First-principles data

Crystal, Case, Method, Remark, Mean Bader charge before the modification (lifted surface Sr bonded to 5 Br of the added atoms) [e], Mean Bader charge after the modification (lifted surface Sr bonded to 5 Br of the added atoms) [e]
bare SrO-terminated tetragonal SrTiO₃(001) after adsorption of 9.9 HBr per nm², simulation cell with a 1.21 nm² cross-section parallel to the surface, r²SCAN+rVV10, "a lower structure may exist; a rebuilt layer, which a real surface needn't reach", 1.61, 1.60